| formula | symmetry | system | functional | theoretical bandgap energy [eV] |
|---|---|---|---|---|
| Br3Cu | R-3m, no. 166 | keeping the AgBr3 lattice | HSE06 hybrid DFT | 0.76 |